Calculated properties

r2SCAN meta-GGA gives F₇KMo₂ [C2] a maximum altermagnetic spin splitting of 0.04 eV, an average altermagnetic spin splitting of 0.010 eV and an energy gain of the most stable altermagnetic configuration over the lowest non-altermagnetic one of 0.0 meV per magnetic atom.

HSE06 hybrid DFT gives InRbTe₂ [I4̄m2] a calculated VBM–CBM gap of 1.40 eV.

r2SCAN+rVV10 gives AlAsO3 [P-31m] an E_f of -2.31 eV per atom.

constrained RPA (on r2SCAN's bands without spin) gives F₄V [P2₁/c] (bands: r2scan) a constrained-RPA on-site interaction U for the frontier d manifold of 3.7 eV, a U_cRPA/W for the frontier d states of 3.77 and an energy needed to transfer an electron from one ion to another, normalized by its orbitals' broadening from hopping of 3.69.